Computed values

- K3SbSe4 (potassium tetraselenoantimonate) [R3c, #161], conduction electrons: HSE06 + SOC thermopower at 900 K for a doping level of 1e+18 cm⁻³ -617 uV/K, thermopower at 900 K for a doping level of 1e+19 cm⁻³ -419 uV/K, thermopower at 900 K for a doping level of 1e+20 cm⁻³ -232 uV/K, thermopower at 900 K for a doping level of 1e+21 cm⁻³ -84 uV/K
- CHf2N4 [P-3m1, #164], p-type transport: r2SCAN + SOC thermopower at 900 K for a doping level of 1e+18 cm⁻³ 757 uV/K, thermopower at 900 K for a doping level of 1e+19 cm⁻³ 559 uV/K, thermopower at 900 K for a doping level of 1e+20 cm⁻³ 361 uV/K, thermopower at 900 K for a doping level of 1e+21 cm⁻³ 175 uV/K
- Cu4Mo5O17 [P-1], holes: HSE06 + SOC (remark: The holes are so heavy that they may hop rather than move in bands, which the calculation assumes) thermopower at 900 K for a doping level of 1e+18 cm⁻³ 770 uV/K, thermopower at 900 K for a doping level of 1e+19 cm⁻³ 578 uV/K, thermopower at 900 K for a doping level of 1e+20 cm⁻³ 379 uV/K, thermopower at 900 K for a doping level of 1e+21 cm⁻³ 182 uV/K
- MgSnN2 (magnesium tin nitride) [Pna21, #33], p-type transport: HSE06 + SOC thermopower at 900 K for a doping level of 1e+18 cm⁻³ 755 uV/K, thermopower at 900 K for a doping level of 1e+19 cm⁻³ 557 uV/K, thermopower at 900 K for a doping level of 1e+20 cm⁻³ 362 uV/K, thermopower at 900 K for a doping level of 1e+21 cm⁻³ 188 uV/K
- melilite-type Ba2Ge2MgO7, conduction electrons: r2SCAN + SOC thermopower at 900 K for a doping level of 1e+18 cm⁻³ -526 uV/K, thermopower at 900 K for a doping level of 1e+19 cm⁻³ -330 uV/K, thermopower at 900 K for a doping level of 1e+20 cm⁻³ -150 uV/K
- BaSn3O4 (barium tin oxide) [P-62c, #190], conduction electrons: r2SCAN + SOC thermopower at 900 K for a doping level of 1e+18 cm⁻³ -694 uV/K, thermopower at 900 K for a doping level of 1e+19 cm⁻³ -497 uV/K, thermopower at 900 K for a doping level of 1e+20 cm⁻³ -309 uV/K, thermopower at 900 K for a doping level of 1e+21 cm⁻³ -148 uV/K
- AgMgInSe3 (silver magnesium indium selenide) [Cm, #8], p-type transport: HSE06 + SOC thermopower at 900 K for a doping level of 1e+18 cm⁻³ 677 uV/K, thermopower at 900 K for a doping level of 1e+19 cm⁻³ 483 uV/K, thermopower at 900 K for a doping level of 1e+20 cm⁻³ 285 uV/K, thermopower at 900 K for a doping level of 1e+21 cm⁻³ 99 uV/K
- marcasite iron(II) disulfide, p-type transport: HSE06 + SOC thermopower at 900 K for a doping level of 1e+18 cm⁻³ 662 uV/K, thermopower at 900 K for a doping level of 1e+19 cm⁻³ 464 uV/K, thermopower at 900 K for a doping level of 1e+20 cm⁻³ 273 uV/K, thermopower at 900 K for a doping level of 1e+21 cm⁻³ 126 uV/K